Relaxed structures from a DFT study of interstitial Pt in SiC (P63mc); 4H polytype

They can include metastable forms, forms that only their symmetry keeps from distorting, and reference structures, such as a clean host or a free molecule. Many lattices were held, and may come from another functional. Learned potentials proposed many of the starting structures, and made any amorphous part.

A supercell with the defect (80 C, 1 Pt and 80 Si atoms, charge +2), relaxed in r2SCAN:
161
Lattice="-6.1558 10.6622 0 7.6948 -2.6655 -10.0772 -12.3116 -5.3311 0" pbc="T T T"
Si -3.067 -5.34 -10.058
Si 0.005 -5.331 -10.073
Si -4.618 -2.671 -10.067
Si -1.539 -2.665 -10.072
Si -6.156 0 -10.067
Si -3.076 -0.001 -10.07
Si 0.011 0.001 -10.06
Si 6.146 -0.013 -10.065
Si -4.614 2.668 -10.073
Si -1.535 2.675 -10.065
Si 4.612 2.662 -10.073
C 4.527 -2.617 -8.311
C -6.164 -5.334 -8.177
C -3.071 -5.329 -8.176
C -7.7 -2.667 -8.185
C -4.621 -2.667 -8.184
C -1.544 -2.661 -8.19
C 1.52 -2.658 -8.199
C -9.231 -0.001 -8.185
C -6.155 0.002 -8.183
C -3.08 -0.003 -8.188
C -0.001 0.001 -8.18
C 3.062 0.01 -8.198
C -10.779 2.688 -8.225
C -7.68 2.679 -8.204
C -4.615 2.668 -8.187
C -1.541 2.666 -8.18
C 1.53 2.655 -8.208
C -6.154 5.335 -8.187
C -3.083 5.335 -8.188
C -0.025 5.327 -8.229
Si -0.101 7.165 -7.792
Si -4.613 -6.208 -7.572
Si -6.16 -3.554 -7.557
Si -3.077 -3.545 -7.559
Si -0.01 -3.55 -7.563
Si -7.689 -0.893 -7.568
Si -4.617 -0.891 -7.558
Si -1.541 -0.887 -7.558
Si 1.532 -0.887 -7.56
Si 4.591 -0.877 -7.585
Si -9.208 1.795 -7.61
Si -6.149 1.779 -7.561
Si -3.083 1.771 -7.563
Si -0.004 1.773 -7.561
Si 3.07 1.777 -7.566
Si -7.687 4.449 -7.557
Si -4.621 4.445 -7.56
Si -1.551 4.437 -7.574
Si 1.534 4.417 -7.612
Si -3.107 7.118 -7.588
C -12.726 2.007 -5.965
C -7.713 -6.182 -5.675
C -9.227 -3.563 -5.665
C -6.154 -3.555 -5.664
C -3.067 -3.516 -5.666
C -10.722 -0.994 -5.681
C -7.65 -0.915 -5.672
C -4.613 -0.897 -5.666
C -1.536 -0.882 -5.665
C 1.535 -0.889 -5.663
Pt -11.148 1.106 -5.7
C -3.096 1.745 -5.67
C -9.112 1.791 -5.68
C -6.133 1.775 -5.663
C 0 1.771 -5.659
C -7.687 4.449 -5.657
C -4.625 4.44 -5.666
C -1.612 4.371 -5.664
C -10.74 4.541 -5.665
C -6.174 7.11 -5.668
C -3.139 7.101 -5.676
Si -6.165 -5.311 -5.03
Si -7.682 -2.686 -5.033
Si -4.619 -2.663 -5.038
Si -1.535 -2.647 -5.039
Si -9.101 -0.075 -4.965
Si -6.126 -0.002 -5.039
Si -3.082 -0.019 -5.042
Si -0.002 -0.01 -5.037
Si 3.06 0.007 -5.033
Si -1.577 2.588 -5.034
Si 1.555 2.589 -5.003
Si -7.61 2.689 -5.005
Si -4.605 2.667 -5.041
Si -6.148 5.34 -5.037
Si -3.111 5.33 -5.029
Si -9.184 5.407 -5.032
Si -4.657 8 -5.037
Si -1.713 8.082 -4.992
Si -10.439 2.986 -4.82
Si -0.115 4.888 -4.818
C -4.62 -2.67 -3.155
C -6.157 -0.003 -3.159
C -3.083 -0.005 -3.158
C 0.003 -0.004 -3.151
C -4.61 2.67 -3.161
C -6.15 5.334 -3.151
C -7.692 8 -3.154
C -9.229 -5.338 -3.148
C -10.768 -2.68 -3.128
C -7.693 -2.671 -3.149
C -9.214 -0.013 -3.122
C -13.847 2.658 -3.137
C -7.679 2.671 -3.13
C -1.54 2.65 -3.146
C -12.309 5.331 -3.149
C -9.221 5.34 -3.145
C -3.082 5.327 -3.147
C -4.617 7.995 -3.149
C -12.329 -0.063 -3.044
C -10.727 2.708 -3.046
Si -10.767 -4.46 -2.51
Si -7.692 -4.444 -2.514
Si -9.223 -1.799 -2.493
Si -6.152 -1.779 -2.518
Si -3.082 -1.782 -2.532
Si -13.873 0.88 -2.493
Si -10.759 0.878 -2.505
Si -7.673 0.892 -2.497
Si -4.624 0.893 -2.541
Si -1.543 0.873 -2.525
Si -3.078 3.547 -2.513
Si -15.398 3.553 -2.501
Si -12.317 3.573 -2.495
Si -6.136 3.56 -2.512
Si -10.768 6.225 -2.513
Si -7.683 6.228 -2.521
Si -4.619 6.221 -2.514
Si -6.155 8.884 -2.52
Si -12.315 -1.844 -2.437
Si -9.178 3.589 -2.44
C -4.648 0.906 -0.668
C -10.762 -4.443 -0.627
C -12.311 -1.801 -0.577
C -9.232 -1.78 -0.611
C -6.157 -1.775 -0.625
C -13.853 0.888 -0.611
C -10.773 0.885 -0.622
C -7.699 0.894 -0.617
C -1.547 0.887 -0.64
C -15.388 3.554 -0.616
C -12.313 3.554 -0.613
C -9.217 3.563 -0.58
C -6.154 3.557 -0.628
C -3.076 3.552 -0.621
C -13.843 6.221 -0.626
C -10.769 6.218 -0.621
C -7.694 6.216 -0.636
C -4.616 6.219 -0.623
C -9.244 8.886 -0.646
C -6.156 8.885 -0.628
Si -3.123 0.019 -0.081
Si -6.163 0.004 -0.009
Si 0.004 0.01 -0.035
Si -4.624 2.668 -0.011
Si -15.378 5.335 -0.01
Si -6.158 5.328 -0.015
Si -10.775 7.998 -0.007
Si -7.706 7.989 -0.041
Si -4.618 7.995 -0.006
